Computed values

1. Al3GaS2Te4 (P1): optB88-vdW (remark: doubtful: it includes the strain energy of another functional's geometry) ΔH<sub>mix</sub> relative to Ga<sub>2</sub>STe<sub>2</sub> (Imm2) and Al<sub>2</sub>STe<sub>2</sub> (Imm2) 1.531 meV/atom